DFT results

With PBE+D3(BJ), we obtain for the (112̄0) face of ordered Rb₀.₅K₀.₅Cl in R3̄m (t_film = 9.0 Å) (remark: doubtful: it includes the strain energy of another functional's geometry) a surface formation energy of 0.34 J/m². Calculations on the (112̄0) face of ZnGeAs₂ in R3m (t_film = 6.0 Å) with r2SCAN (remark: doubtful: it includes the strain energy of another functional's geometry) yield a surface formation energy of 0.65 J/m². With r2SCAN, we obtain for the (001) face of Pd₄Se in P4̄2₁c (t_film = 11.3 Å) a surface formation energy of 1.27 J/m². Calculations on the (100) face of BiCuSeO in P4/nmm (t_film = 5.9 Å) with PBE+U (remark: doubtful: it includes the strain energy of another functional's geometry) yield a surface formation energy of 0.53 J/m². Calculations on the (001) surface of CoB in Pnma (5.8 Å film) with PBEsol yield a surface formation energy of 3.56 J/m². With WC, we obtain for the (101̄0) face of w-BN in P6₃mc (t_film = 8.8 Å) (remark: doubtful: it includes the strain energy of another functional's geometry) a surface formation energy of 2.23 J/m². With PET-OMAD-S+D3(BJ) (machine-learned potential), we obtain for the (110) face of rutile SnO₂ in P4₂/mnm (t_film = 16.8 Å) a surface formation energy of 1.52 J/m². With PBEsol, we obtain for the (001) face of C54 TiGe₂ in Fddd (t_film = 11.0 Å) (remark: doubtful: it includes the strain energy of another functional's geometry) a surface formation energy of 1.79 J/m². With r2SCAN, we obtain for the (110) face of TaAs in I4₁md (t_film = 4.9 Å) a surface formation energy of 1.60 J/m². Calculations on the (010) face of ordered Ga₁.₅Al₀.₅NP in Cm (t_film = 8.8 Å) with LDA (remark: doubtful: it includes the strain energy of another functional's geometry) yield a surface formation energy of 1.01 J/m². Calculations on the (110) face of PbLi₂Sn in Fm3̄m (t_film = 5.0 Å) with PBEsol yield a surface formation energy of 0.50 J/m². With LDA, we obtain for the (001) surface of CuSe2 in Pa-3 (6.0 Å film) a surface formation energy of 0.37 J/m². Calculations on the (112̄0) face of TiSiC₂ in P3m1 (t_film = 6.4 Å) with PET-OMAD-S+D3(BJ) (machine-learned potential) yield a surface formation energy of 2.55 J/m². Calculations on the (10-10) surface of LiCd in R-3m (6.1 Å film) with PBEsol yield a surface formation energy of 0.70 J/m². With PBEsol, we obtain for the (112̄0) face of LiSn₂As₂ in R3̄m (t_film = 8.0 Å) a surface formation energy of 0.63 J/m². With PBEsol+D3(BJ), we obtain for the (112̄0) face of ZnSiN₂ in P3m1 (t_film = 4.6 Å) (remark: doubtful: it includes the strain energy of another functional's geometry) a surface formation energy of 1.89 J/m².